Simulation summary

Compound  Space group  System  Functional  Remark  Result
Nb2Co3NiSi4  No. 21  -  SevenNet-0 (machine-learned potential)  -  transverse speed of sound in a polycrystal 2.258 km/s; elastic Debye temperature 324.3 K
ZnPdNiIn  No. 216  -  SevenNet-l3i5 (machine-learned potential)  -  lowest optical phonon at the zone centre (negative if imaginary) 114.8 cm⁻¹
MgAl2Te4  P-42m  -  DFT-r2SCAN  without LO-TO splitting  top optical phonon 358 cm⁻¹
In3Al3Sb2As4  P3m1  at 3 GPa  DFT-HSE06  without LO-TO splitting  top optical phonon 390 cm⁻¹